Calculated properties

| Formula | System | Method | Remark | Result |
|---|---|---|---|---|
| gaseous Mo(C4H6)(CO)⁺ | doublet, cation of: (butadiene)(carbonyl)molybdenum | ωB97X-D3(BJ) | a ground state's spin is unsure | shortest Mo-C distance (center to ligand) 1.978 Å; longest Mo-C distance (center to ligand) 2.192 Å; C-Mo-C4H6 angle 95 degrees |
| gaseous Mo(iPrCp)⁻ | septet, anion of: (isopropylcyclopentadienyl)molybdenum | ωB97X-D3(BJ) | - | shortest Mo-C distance (center to ligand) 2.564 Å; longest Mo-C distance (center to ligand) 2.575 Å |
| gaseous Mo(CO)5(OH2)⁺ | doublet, cation of: aquapentacarbonylmolybdenum | ωB97X-D3(BJ) | - | shortest Mo-C distance (center to ligand) 2.051 Å; longest Mo-C distance (center to ligand) 2.103 Å; Mo-O distance (center to ligand) 2.227 Å; smallest C-Mo-C angle 85 degrees; largest C-Mo-C angle 179 degrees; smallest C-Mo-O angle 91 degrees |
| gaseous MoCpCl(CO) | name: carbonylchloro(cyclopentadienyl)molybdenum | ωB97X-D3(BJ) | - | shortest Mo-C distance (center to ligand) 1.985 Å; longest Mo-C distance (center to ligand) 2.335 Å; Mo-Cl distance 2.306 Å; C-Mo-Cl angle 105 degrees; C-Mo-Cp angle 114 degrees; Cl-Mo-Cp angle 141 degrees |
| gaseous MoCp2(OMe)⁻ | singlet, anion of: bis(cyclopentadienyl)(methoxo)molybdenum | ωB97X-D3(BJ) | - | shortest Mo-C distance (center to ligand) 2.215 Å; longest Mo-C distance (center to ligand) 2.319 Å; Mo-O distance 2.089 Å; Cp-Mo-Cp angle 148 degrees; Cp-Mo-O angle 106 degrees |
| gaseous MoCpF2⁺ | triplet, cation of: (cyclopentadienyl)difluoromolybdenum | ωB97X-D3(BJ) | a ground state's spin is unsure | shortest Mo-C distance (center to ligand) 2.270 Å; longest Mo-C distance (center to ligand) 2.342 Å; Mo-F distance (center to ligand) 1.836 Å; smallest Cp-Mo-F angle 118 degrees; largest Cp-Mo-F angle 124 degrees; F-Mo-F angle 118 degrees |
| gaseous Mo(CO)3(NH3)⁺ | doublet, cation of: amminetricarbonylmolybdenum | ωB97X-D3(BJ) | - | shortest Mo-C distance (center to ligand) 1.953 Å; longest Mo-C distance (center to ligand) 2.064 Å; Mo-N distance 2.271 Å; smallest C-Mo-C angle 80 degrees; largest C-Mo-C angle 88 degrees; smallest C-Mo-N angle 98 degrees |
| gaseous [MoMe5]2 | - | PBE0-D3(BJ) | a ground state's spin is unsure | shortest Mo-C distance (centre to ligand) 2.074 Å; longest Mo-C distance (centre to ligand) 2.115 Å; intrinsic atomic orbital charge on the central Mo 1.22 e; Bader charge on the central Mo 1.70 e; distance between the two central atoms 5.489 Å |
| gaseous MoCpBr2 | name: dibromo(cyclopentadienyl)molybdenum | ωB97X-D3(BJ) | - | shortest Mo-C distance (center to ligand) 2.286 Å; longest Mo-C distance (center to ligand) 2.317 Å; Mo-Br distance (center to ligand) 2.451 Å; Br-Mo-Br angle 100 degrees; Br-Mo-Cp angle 130 degrees |
| gaseous MoCp(allyl)⁻ | doublet, anion of: (allyl)(cyclopentadienyl)molybdenum | ωB97X-D3(BJ) | a ground state's spin is unsure | shortest Mo-C distance (center to ligand) 2.083 Å; longest Mo-C distance (center to ligand) 2.349 Å; Cp-Mo-allyl angle 149 degrees |
| gaseous Mo(C2Me2)(CO)4⁺ | doublet, cation of: (2-butyne)tetracarbonylmolybdenum | ωB97X-D3(BJ) | - | shortest Mo-C distance (center to ligand) 2.063 Å; longest Mo-C distance (center to ligand) 2.095 Å; smallest C-Mo-C angle 87 degrees; largest C-Mo-C angle 171 degrees; smallest C-Mo-C2Me2 angle 94 degrees; largest C-Mo-C2Me2 angle 127 degrees |
| gaseous MoMe6 | - | PBE0-D3(BJ) | - | shortest Mo-C distance (centre to ligand) 2.108 Å; longest Mo-C distance (centre to ligand) 2.169 Å; intrinsic atomic orbital charge on the central Mo 1.31 e; Bader charge on the central Mo 1.82 e |